a regular Si-Si bond with added S near the interface of SiO2 on Si(001), 0.2 Å into the amorphous SiO2 from interface 2 / HISS (remark: one site in one model; a metastable level in HSE06; includes a wider rearrangement of the stack; the same calculation in HSE06 missed its lab check) / (+2/+1) charge transition level above the Si VBM: 0.15 eV